Formula  System  Theory  Remark  Initial-state In 1s core-level binding energy shift relative to the In average in the defect-free film [eV]  In 1s binding energy shift without final-state effects, relative to the same atom in the absence of the defect [eV]
amorphous-phase InGaZnO4  In atom (bonded to 4 O and 1 H; to 5 O without the defect; 1.88 Å from the defect) at interstitial H (charge -1; as H on metal; nearest metals Ga at 1.8 Å, In at 1.9 Å, Ga at 2.7 Å, Zn at 3.0 Å and In at 3.1 Å)  r2SCAN meta-GGA  not checked against measurements; a learned potential made the glass; usually not the lowest form at this charge; without the cell's charged background, about 0.2 eV higher per unit of positive charge; with the core hole its sign may differ  0.03  0.02
amorphous In-Ga-Zn-O (In:Ga:Zn = 2:1:2)  In atom (with a share of the trapped electrons; neighbours O at 2.12, 2.13, 2.16 and 2.26 Å; nearest metal Zn at 3.07 Å; 1.88 Å from the defect) at an O vacancy (charge 0; the missing O was bonded to 3 In; nearest metals In at 1.8 Å, In at 1.9 Å, In at 2.5 Å, In at 3.2 Å and Zn at 3.5 Å)  r2SCAN meta-GGA  not checked against measurements; a learned potential made the glass; with the core hole its sign may differ  0.52  0.48
amorphous In-Ga-Zn oxide (In:Ga:Zn = 2:2:1)  In atom (with a share of the trapped electrons; neighbours O at 2.22, 2.23 and 2.26 Å; nearest metal Ga at 2.85 Å; 4.18 Å from the defect) at interstitial H (charge -1; as a hydroxyl; nearest metals Ga at 2.5 Å, In at 2.7 Å, Ga at 3.2 Å, In at 3.2 Å and Ga at 3.5 Å)  r2SCAN meta-GGA  not checked against measurements; a learned potential made the glass; it may ionize in a larger cell; metals trap two of the electrons, and in HSE06 such forms are almost never as stable as charge +1; includes a lasting rearrangement of the glass; without the cell's charged background, about 0.2 eV higher per unit of positive charge; with the core hole its sign may differ  0.06  -0.34
amorphous In-Ga-Zn oxide (In:Ga:Zn = 3:1:2)  In atom (neighbours O at 2.08, 2.16, 2.16 and 2.29 Å; H at 1.79 Å; nearest metal In at 2.99 Å; 1.79 Å from the defect) at interstitial H (charge -1; as H on metal; nearest metals In at 1.8 Å, In at 2.1 Å, Zn at 2.6 Å, Ga at 3.1 Å and In at 3.2 Å)  r2SCAN meta-GGA  not checked against measurements; a learned potential made the glass; usually not the lowest form at this charge; without the cell's charged background, about 0.2 eV higher per unit of positive charge; with the core hole its sign may differ  0.25  -0.41
amorphous In-Ga-Zn-O (In:Ga:Zn = 4:1:1)  In atom (bonded to 5 O; 3.48 Å from the defect) at an O vacancy (charge +2; the missing O was bonded to 3 In and 1 Ga; nearest metals Ga at 2.1 Å, In at 2.5 Å, In at 2.5 Å, In at 2.6 Å and Zn at 2.8 Å)  r2SCAN meta-GGA  not checked against measurements; a learned potential made the glass; without the cell's charged background, about 0.2 eV higher per unit of positive charge; with the core hole its sign may differ  0.04  0.27
amorphous In-Ga-O with In:Ga = 3:1  In atom (bonded to 5 O; 3.53 Å from the defect) at an O vacancy (charge +2; the missing O was bonded to 3 In and 1 Ga; nearest metals In at 2.2 Å, Ga at 2.3 Å, In at 2.3 Å, In at 2.8 Å and Ga at 3.1 Å)  r2SCAN meta-GGA  not checked against measurements; a learned potential made the glass; without the cell's charged background, about 0.2 eV higher per unit of positive charge; with the core hole its sign may differ  0.46  0.26
amorphous-phase In2O3  In atom (bonded to 6 O; 3.90 Å from the defect) at interstitial H (charge -1; as a hydroxyl; nearest metals In at 2.6 Å, In at 2.7 Å, In at 3.0 Å, In at 3.1 Å and In at 3.2 Å)  r2SCAN meta-GGA  not checked against measurements; a learned potential made the glass; it may ionize in a larger cell; metals trap two of the electrons, and in HSE06 such forms are almost never as stable as charge +1; includes a lasting rearrangement of the glass; without the cell's charged background, about 0.2 eV higher per unit of positive charge; with the core hole its sign may differ  -0.32  0.14
amorphous In-Ga-Zn-O (In:Ga:Zn = 4:2:3)  In atom (neighbours O at 2.18, 2.18, 2.19, 2.19 and 2.20 Å; H at 1.89 Å; nearest metal Ga at 2.97 Å; 1.89 Å from the defect) at an O vacancy holding two H (charge 0; as two H on metals; the missing O was bonded to 3 In; nearest metals In at 1.9 Å, In at 2.2 Å, In at 2.3 Å, Zn at 2.9 Å and Zn at 3.2 Å)  r2SCAN meta-GGA  not checked against measurements; a learned potential made the glass; with the core hole its sign may differ  0.06  -0.03